Si, Sb_Si–Zn_Si complex, spin-polarized, total moment 1 μB at charge state 0 and 0 μB at charge state -1 by HISS (remark: such values missed their lab check) => Eem^vert (e⁻ capture, initial q = 0) 0.77 eV, E_opt (vertical), electron photoionization to the conduction band from charge -1 1.13 eV, photon energy of vertical emission on hole capture at charge -1, if radiative 0.29 eV, vertical photoionization energy for hole emission from charge state 0 0.64 eV
4H-SiC, P_C–C_i complex, at a hexagonal (h) C lattice site, total spin moment 0 μB in the +1 charge state and 1 μB in the 0 charge state by HISS (remark: may be a broken-symmetry spin state; it has rearranged away from the named sites; such values missed their lab check) => Eem^vert (e⁻ capture, initial q = +1) 0.46 eV, E_opt (vertical), electron photoionization to the conduction band from charge 0 2.58 eV, photon energy of vertical emission on hole capture at charge 0, if radiative 1.11 eV, vertical photoionization energy for hole emission from charge state +1 3.23 eV
cubic diamond (C), W_C defect, spin-polarized, total moment 2 μB at charge state 0 and 1 μB at charge state -1 by r2SCAN meta-GGA (remark: such energies were too low in their lab check) => Eem^vert (e⁻ capture, initial q = 0) 0.59 eV, E_opt (vertical), electron photoionization to the conduction band from charge -1 0.65 eV, photon energy of vertical emission on hole capture at charge -1, if radiative 3.71 eV, vertical photoionization energy for hole emission from charge state 0 3.76 eV
beta-Si3N4 (space group P63/m), O_N–O_i complex, N site with Si coordination number 3 and average bond distance 1.73 Å, supercell moment 1 μB for charge 0, 0 μB for charge -1 by HISS (remark: such values missed their lab check) => Eem^vert (e⁻ capture, initial q = 0) 3.41 eV, vertical photoionization energy for hole emission from charge state 0 3.22 eV
m-HfO2, C_O–v_O complex, on O bonded to 4 Hf at 2.20 Å on average and O bonded to 3 Hf at 2.08 Å on average, magnetization 1 μB per cell at charge -1 and 0 μB per cell at charge -2, not the lowest-energy form at charge -2 by r2SCAN meta-GGA (remark: the host also self-traps holes; such energies were too low in their lab check) => photon energy of vertical emission on hole capture at charge -2, if radiative 3.29 eV
hexagonal La2O3 (space group P-3m1), Ni_La defect, spin-polarized, total moment 5 μB at charge state +2 and 4 μB at charge state +1 by HSE06 hybrid DFT (remark: the same atoms are lower as another defect; the spin is unsure; such energies were too low in their lab check) => Eem^vert (e⁻ capture, initial q = +2) 3.34 eV
α-Al2O3 (space group R-3c), N_O–v_O complex, total magnetization (μB): 0 for q = +3, 1 for q = +2, metastable minimum for q = +3 by HSE06 hybrid DFT (remark: a lower electronic state was found; such energies were too low in their lab check) => Eem^vert (e⁻ capture, initial q = +3) 2.81 eV, vertical photoionization energy for hole emission from charge state +3 5.30 eV
alpha-quartz SiO2, Sn_Si–v_Si complex, total magnetization (μB): 1 for q = -1, 0 for q = -2, metastable minimum for q = -2 by DD-r2SCAN (remark: the same atoms are lower as another defect; it has rearranged away from the named sites; such values missed their lab check) => Eem^vert (e⁻ capture, initial q = -1) 3.15 eV, E_opt (vertical), electron photoionization to the conduction band from charge -2 6.88 eV, photon energy of vertical emission on hole capture at charge -2, if radiative 3.70 eV, vertical photoionization energy for hole emission from charge state -1 7.43 eV
AlN, Mn_Al defect, spin-polarized, total moment 2 μB at charge state +2 and 3 μB at charge state +1 by r2SCAN meta-GGA (remark: such energies were too low in their lab check) => Eem^vert (e⁻ capture, initial q = +2) 3.50 eV, vertical photoionization energy for hole emission from charge state +2 1.41 eV
GaN, Fe_Ga–v_N complex, spin-polarized, total moment 5 μB at charge state +1 and 4 μB at charge state 0 by r2SCAN meta-GGA (remark: such energies were too low in their lab check) => Eem^vert (e⁻ capture, initial q = +1) 0.68 eV, E_opt (vertical), electron photoionization to the conduction band from charge 0 1.73 eV, photon energy of vertical emission on hole capture at charge 0, if radiative 0.63 eV, vertical photoionization energy for hole emission from charge state +1 1.68 eV
tetragonal GeO2, Os_Ge defect, spin-polarized, total moment 0 μB at charge state +2 and 1 μB at charge state +1 by HISS (remark: a lower electronic state was found; such values missed their lab check) => Eem^vert (e⁻ capture, initial q = +2) 3.07 eV, E_opt (vertical), electron photoionization to the conduction band from charge +1 4.79 eV, photon energy of vertical emission on hole capture at charge +1, if radiative 0.25 eV, vertical photoionization energy for hole emission from charge state +2 1.97 eV
zinc-blende InP (space group F-43m), Ni on In's site, net spin 3 μB at charge 0 and 2 μB at charge -1 by HISS (remark: a lower electronic state was found; such values missed their lab check) => Eem^vert (e⁻ capture, initial q = 0) 1.51 eV, vertical photoionization energy for hole emission from charge state 0 0.22 eV
monoclinic ZrO2 (space group P21/c), Zr_i defect, spin-polarized, total moment 1 μB at charge state +1 and 0 μB at charge state 0 by r2SCAN meta-GGA (remark: the host also self-traps holes; such energies were too low in their lab check) => photon energy of vertical emission on hole capture at charge 0, if radiative 3.12 eV
cubic BAs (space group F-43m), Sb_B defect, spin-polarized, total moment 0 μB at charge state +2 and 1 μB at charge state +1 by DD-r2SCAN (remark: such values missed their lab check) => Eem^vert (e⁻ capture, initial q = +2) 0.81 eV, E_opt (vertical), electron photoionization to the conduction band from charge +1 0.98 eV, photon energy of vertical emission on hole capture at charge +1, if radiative 0.90 eV, vertical photoionization energy for hole emission from charge state +2 1.07 eV
monoclinic Ga2O3, Na_Ga defect, Ga site with O coordination number 6 and average bond distance 2.00 Å, supercell moment 1 μB for charge +1, 0 μB for charge 0 by r2SCAN meta-GGA (remark: the spin is unsure; such energies were too low in their lab check) => Eem^vert (e⁻ capture, initial q = +1) 2.20 eV
zircon-type HfSiO4, Cu_Hf defect, spin-polarized, total moment 1 μB at charge state -2 and 0 μB at charge state -3 by HSE06 hybrid DFT (remark: such energies were too low in their lab check) => Eem^vert (e⁻ capture, initial q = -2) 0.97 eV, E_opt (vertical), electron photoionization to the conduction band from charge -3 2.99 eV, photon energy of vertical emission on hole capture at charge -3, if radiative 4.26 eV, vertical photoionization energy for hole emission from charge state -2 6.27 eV
HfZrO4 (space group Pc), C_O defect, before capture: O site, 2 Hf + 2 Zr at d̄ = 2.19 Å, after capturing an electron: O site, 2 Hf + 2 Zr at d̄ = 2.19 Å, M = 0 μB (q = +4), 1 μB (q = +3), metastable at q = +3 by HSE06 hybrid DFT (remark: it has rearranged away from the named sites; the host also self-traps holes; such energies were too low in their lab check) => photon energy of vertical emission on hole capture at charge +3, if radiative 2.95 eV
bixbyite In2O3 (space group Ia-3), interstitial H next to interstitial O, net spin 1 μB at charge +2 and 0 μB at charge +1, in a metastable form at charge +2 by HSE06 hybrid DFT (remark: the pair isn't bound at some charges; such energies were too low in their lab check) => Eem^vert (e⁻ capture, initial q = +2) 0.76 eV
anatase TiO2, Cr_Ti defect, spin-polarized, total moment 2 μB at charge state +2 and 1 μB at charge state +1 by DD-r2SCAN (remark: the same atoms are lower as another defect; the spin is unsure; such values missed their lab check) => Eem^vert (e⁻ capture, initial q = +2) 1.68 eV